formula & symmetry & case & theory & remark & result \\
\hline
one Zn adatom on Cl/Si(100)-(2×1) with Cl–Si–Si–Cl dimers & - & - & DFT (PBEsol) & the same calculation in r2SCAN+rVV10 missed its lab check on barriers; it may desorb before it hops & lowest hopping diffusion barrier 0.644 eV \\
a-In$_{2}$O$_{3}$ & - & O atom (bonded to 4 In; 2.79 Å from the defect) at an O vacancy holding two H (charge +2; as one H on metal and a hydroxyl; the missing O was bonded to 4 In; nearest metals In at 2.0 Å, In at 2.3 Å, In at 2.4 Å, In at 2.9 Å and In at 4.0 Å) & r2SCAN meta-GGA & such values missed their lab check; a learned potential made the glass & oxygen-17 quadrupolar coupling C_Q 5.15 MHz; asymmetry parameter η of the electric field gradient tensor 0.40 \\
corundum (Al$_{2}$O$_{3}$) & - & interstitial Al, μ$_{tot}$(q = -1) = 0 μB, μ$_{tot}$(q = -2) = 1 μB, q = -1 in a metastable atomic configuration & HSE06 hybrid DFT & - & offset ΔQ of the potential energy curve minima for charge states -1 and -2 2.92 amu^½ Å; largest single-atom relaxation between charge states -1 and -2 0.26 Å \\
In-Zn-O in the amorphous phase (In:Zn at. ratio 1:3) & - & Zn atom (bonded to 4 O; 3.37 Å from the defect) at two interstitial H from a split H2 (charge 0; as one H on metal and a hydroxyl; the metals nearest to either H are Zn at 1.6 Å, Zn at 1.7 Å, Zn at 2.5 Å, Zn at 2.5 Å and In at 2.7 Å) & LAK on r²SCAN geometries & such values missed their lab check; a learned potential made the glass; includes a lasting rearrangement of the glass & C_Q(⁶⁷Zn) 18.3 MHz \\
otherwise H-passivated Ge(001)-2×1 surface & - & reaction GeH3C4H9(g) → GeH2C4H9* + H* (dissociative adsorption) at the two atoms of one dimer (bare Ge and bare Ge), cell cross-section 2.56 nm² parallel to the surface & r²SCAN+rVV10 & this method missed its lab check on barriers & transition-state energy relative to the adsorbed state 0.48 eV; transition-state energy relative to the separated reactants -0.12 eV; activation energy for the back reaction 1.89 eV; ΔE‡_overall, largest rise from any state to a subsequent one 0.48 eV \\
t-Hf$_{0.5}$Zr$_{0.5}$O$_{2}$:Ba (P42/nmc) with 6.25% Ba on the cation sublattice and 3.12% charge-compensating V_O on the O sublattice & - & lattice-matched to the polar phase's (111) plane under 0% biaxial strain, own minimum-energy orientation, cation disorder from a single Hf$_{15}$Zr$_{15}$Ba$_{2}$O$_{62}$ SQS & DFT (PBEsol) & the same calculation in r2SCAN+rVV10 missed its lab check; the tetragonal cell is distorted, and is tetragonal only on average & mean static k value at fixed strain 30.4; static permittivity normal to the film at fixed strain, with its fourfold axis at about 55° to the film's normal 29.9; ε$_{min}$^S (static, smallest principal value) 25.6; intermediate principal value of the clamped static dielectric tensor 30.5; maximum principal value of the clamped static dielectric tensor (constant strain) 35.2 \\
gas-phase ion-pair formation e⁻ + HfI(NMe2)3 → HfI(NMe2)2⁻ + NMe2⁺ (rearranged) + e⁻ & - & - & ωB97M-V//ωB97X-D3(BJ) & not checked against measurements & minimum energy thermochemically required for the reaction at 0 K 9.52 eV \\
dissociation of adsorbed SiBr$_{2}$I to adsorbed SiBr$_{2}$ and I on Sc/Si-terminated ScSi(010) (unit cell with c < a < b) & - & - & rev-vdW-DF2 & not checked against measurements & energy of reaction with all species adsorbed separately -1.32 eV \\
TS1 for Si–O cleavage by H$_{3}$PO$_{4}$ in the SiO$_{2}$ cluster model SiF$_{3}$-OSiF$_{3}$ in aqueous solution & - & 3 further explicit waters, etchant at 1 mol/L, associative path; at this point: Si-O forms and H transfer & B3LYP-D4/C-PCM & - & Si–O_LG distance (LG: leaving group) 1.621 Å; magnitude of the imaginary frequency ν‡ 132 cm^-1; length of the forming Si–O bond 2.317 Å; angle between the forming bond and the leaving-group bond 78 ° \\
hexagonal La2O3 & P-3m1 & C on La's site, net spin 1 μB at charge 0 and 0 μB at charge -1, in a metastable form at charge 0 & DD-r²SCAN & it has rearranged away from the named sites; one charge is never the lowest (negative U); such values missed their lab check & E(q = 0, R$_{eq}$ of q = -1) − E(q = 0, R$_{eq}$ of q = 0) 1.98 eV; E(q = -1, R$_{eq}$ of q = 0) − E(q = -1, R$_{eq}$ of q = -1) 1.98 eV \\
zinc-blende GaAs & F-43m & interstitial Ir, charge +2, spin 1/2, about Cs symmetry, nucleus: Ir with 4 As at 2.42 to 2.46 Å and 1 Ga at 2.43 Å, part of the defect and with the most spin & r²SCAN on HSE06 geometries & transition-metal guests' couplings missed their lab check; the orbital term is left out, and may be large; the isotropic part lacks core polarization; in a test radical the isotropic part was over 25% off the all-electron value & anisotropic ¹⁹³Ir hyperfine constant b (A∥ = a + 2b) 16.3 MHz \\
In-Ga-O in the amorphous phase (In:Ga at. ratio 1:2) & - & O atom (bonded to 1 In and 2 Ga; to 1 In and 3 Ga without the defect; 2.11 Å from the defect) at an O vacancy (charge 0; the missing O was bonded to 3 Ga; nearest metals Ga at 1.6 Å, Ga at 2.0 Å, Ga at 2.1 Å, In at 3.3 Å and Ga at 3.4 Å) & r2SCAN meta-GGA & not checked against measurements; a learned potential made the glass; includes a lasting rearrangement of the glass; with the core hole its sign may differ & ΔE$_{B}$(O 1s, initial state) with respect to the pristine-film O average 0.65 eV; defect-induced initial-state shift in the O 1s binding energy of the same atom 0.48 eV \\
the product complex of the gas-phase protolysis TaH2(CH3O)3 + H2 → TaH3(CH3O)2 + CH3OH & - & singlet & ωB97M-V//ωB97X-D3(BJ) & not checked against measurements & ΔH_298 with respect to the isolated reactants 71.6 kJ/mol \\
InGaZnO$_{4}$ & P2/m, No. 10 & complex formed by Hf at the In position and F in an interstitial position, ordered cation arrangement, at the In site with 6 O nearest neighbours, mean distance 2.19 Å, net magnetization 1 μB in charge state +1 and 0 μB in charge state 0, metastable structure in charge state +1 & HSE06 + one-dimensional multiphonon theory & from an extrapolated curve; such values missed their lab check badly, and real capture can be far faster & hole capture cross section by direct multiphonon emission at 300 K for the defect in charge state 0 2.5e-16 cm²; hole capture cross section by direct multiphonon emission at 150 K for the defect in charge state 0 6.1e-17 cm²; hole capture cross section by direct multiphonon emission at 450 K for the defect in charge state 0 4.6e-16 cm²; direct multiphonon hole capture coefficient at 300 K for the defect in charge state 0 2e-09 cm³/s; thermal activation energy of σ$_{p}$ near 300 K, hole capture by the defect in charge state 0 0.05 eV \\
bimolecular gas-phase exchange RhF$_{6}$ + Zn(C$_{2}$H$_{5}$)$_{2}$ → Rh(C$_{2}$H$_{5}$)F$_{5}$ + Zn(C$_{2}$H$_{5}$)F & - & - & CCSD(T)//ωB97X-D3(BJ) & not checked against measurements; a species has a lower, rearranged form; a species is a high-lying quartet, not what would really form & ΔH of reaction at 298 K -245.4 kJ/mol \\
In-Ga-O in the amorphous phase (In:Ga at. ratio 2:1) & - & Ga atom (bonded to 5 O; 3.96 Å from the defect) (the higher in coupling of 2 such) at an O vacancy (charge +2; the missing O was bonded to 4 In; nearest metals In at 2.2 Å, In at 2.4 Å, In at 2.6 Å, In at 2.7 Å and In at 3.5 Å) & LAK on r²SCAN geometries & such values missed their lab check; a learned potential made the glass & C_Q (e²qQ/h) of ⁷¹Ga -17.8 MHz \\